| Crystal | System | Theory | Remark | log10 of the ratio of the uptake rate on H-terminated Si to that on SiO2 at 250 °C | log10 of the ratio of the uptake rate on H-terminated Si to that on SiO2 at 350 °C |
|---|---|---|---|---|---|
| H-terminated Si(100)-(2×1) (one H per dimer atom) vs. a-SiO2 (4.1 OH/nm²) | initial uptake of (2,4-dimethylpentadienyl)(ethylcyclopentadienyl)ruthenium with no inhibitor, precursor supplied at 10 Pa | transition-state theory on rev-vdW-DF2//r2SCAN+rVV10 (no better than guessing on published processes) | this method missed its lab check on sticking probabilities; first steps on ideal surfaces, not a film's selectivity; one patch of a glass that a learned potential made; the slab has a lower form; this approach missed its lab check on selectivity; uptake on SiO2 is rough | -5.7 | -5.7 |